Computed values

| compound | space group | case | method | remark | result |
|---|---|---|---|---|---|
| C5H2BrI2N | P21/c | - | PBEsol+D3(BJ) | doubtful: it includes the strain energy of another functional's geometry | energy of formation 0.06 eV per atom |
| CsRuO3 | P21/c | - | GGA-PBEsol | not the ground state | lowest optical phonon at the zone centre (negative if imaginary) 16.86 cm⁻¹ |
| NaAlSiS4 | I-4 | - | PBEsol+D3(BJ) | doubtful | hole mass (harmonic mean over directions) 1.834 m_e |
| ordered In0.4Ga0.6P0.8As0.2 | Cm | at p = 6 GPa | evGW@r²SCAN | - | calculated smallest direct gap 2.268 eV |
| TeSe | Fm-3m | - | r2SCAN meta-GGA | - | bulk modulus 64 GPa |
| YCuTe2 | P-3m1 | - | GGA-PBEsol | - | lowest optical phonon at the zone centre (negative if imaginary) 64.91 cm⁻¹ |
| CuAuInSn2 | P3m1 | - | TM | - | density of states within about 0.2 eV of the Fermi level 0.398 states/eV per atom |
| V2Sn3S3Se7 | P3m1 | - | rev-vdW-DF2 | - | net moment 0.15 μB per atom |